First-principles data

HSEsol run on ordered GeS0.5Se0.5Te (P3m1) finished: computed band-gap energy = 0.00 eV
B3LYP+SOC run on LuRhF6 (R-3) finished: computed band-gap energy = 4.46 eV